{"compound": "Ti8Nb2C7N", "space_group": "Pm", "system": "middle pair", "method": "r²SCAN", "N(E) within ~0.4 eV of EF [states/eV per atom]": 0.363, "defect pairing energy (negative when pairing is favourable) [eV]": 0.019}
{"compound": "CoCu2Al3", "space_group": "P3m1", "system": "(11-20) surface, 8.2 Å film", "method": "HSE", "remark": "doubtful: it includes the strain energy of another functional's geometry", "surface energy σ [J/m2]": 1.32}